DFT results

Within LDA, a CaAl₂O₄(0 1 0) slab (P2₁/m) (d_slab = 7.5 Å) is found to have an EA of 1.45 eV.
Bi substituting for Sn in Ba4LaSn3O12 (Im-3m) (1 in 6) was studied in optPBE-vdW, where its electronic DOS in a window of about ±0.4 eV centered on the Fermi energy equals 0.537 states/eV per atom.
a CaAg₂Se₂(11-20) slab (P-3m1) (d_slab = 6.4 Å) was studied in HSE06, where its E_surf equals 0.53 J/m2.
A thin film exposing the (100) face of SrMgAg (approximately 9 Å thick, indexed in the unit cell of the ordered structure) was studied in SCAN+rVV10, where its work function Φ equals 3.08 eV.
Within HSE06, a MnGaSi(1 0 1) slab (I4/mmm) (d_slab = 8.7 Å) is found to have a calculated band gap of 0.00 eV.
Within SG4, the (11-20) surface of Y2BiTe (R-3m) (4.4 Å film) (remark: doubtful: it includes the strain energy of another functional's geometry) is found to have an E_surf of 0.83 J/m2.
The neutral point defect Oᵢ in PdPtGe (P4/nmm) (24 atoms/cell) was studied in PBEsol, where its electronic DOS in a window of about ±0.4 eV centered on the Fermi energy equals 0.224 states/eV per atom.
Within HSE06, a (100) film of Ti5Sn (about 8 Å thick, with Zr for the outermost Ti) is found to have a calculated band gap of 0.00 eV.
Within PBEsol+D3, Mg₃Zn₂CdSe₃Te₃ (Cm) is found to have a me* of 0.14 m₀.
Within PBEsol, a Pt₃Cu₂(1 1 0) slab (P4/m) (d_slab = 4.3 Å) is found to have an E_surf of 2.28 J/m2.
Within r²SCAN+SOC, Mg₅Ag₅Zn₂ (C2/m) is found to have an electronic DOS in a window of about ±0.4 eV centered on the Fermi energy of 0.292 states/eV per atom.
Within r2SCAN, a KTlCl₂(11-20) slab (R3m) (d_slab = 10.8 Å) is found to have an E_surf of 0.20 J/m2.